DFT results

rhombohedral Zr₃S₂Te₄ (R3) / rev-vdW-DF2 / energy of formation: -1.16 eV per atom